* In5AlP6 in Cm: PBE+D3 hole effective mass (harmonic mean over directions) 0.178 m_0
* Ba3HfSn2O9 in P4/mmm: GGA-PBEsol (remark: doubtful) hole effective mass (harmonic mean over directions) 1.794 m_0
* hemimorphite (H2Zn2SiO5): r²SCAN hole effective mass (harmonic mean over directions) 2.491 m_0
* rocksalt CaS: GGA-PBEsol hole effective mass (harmonic mean over directions) 0.486 m_0
* SnPb3O4 in I4mm: rev-vdW-DF2 hole effective mass (harmonic mean over directions) 2.908 m_0
* ordered Sr0.5Ca0.5TiO3 in Cmmm: GGA-PBE hole effective mass (harmonic mean over directions) 1.165 m_0
* Ba2H3NO6 in P-62m: r²SCAN hole effective mass (harmonic mean over directions) 1.393 m_0
* BaLa2HfO6 in R32: GGA-PBEsol (remark: doubtful) hole effective mass (harmonic mean over directions) 3.305 m_0
* NaNbO3 in Pm-3m: r²SCAN (remark: doubtful) hole effective mass (harmonic mean over directions) 1.616 m_0
* Na2GeO3 in Cmc2_1, at 15 GPa: mBJ (remark: doubtful) hole effective mass (harmonic mean over directions) 4.445 m_0
* LiGeTaO5 in C2/c, +1.2% uniaxial strain along [010]: GGA-PBEsol (remark: doubtful) hole effective mass (harmonic mean over directions) 3.559 m_0
* CaAl2ZrO6 in R32, at 4.5 GPa: GLLB-SC hole effective mass (harmonic mean over directions) 1.094 m_0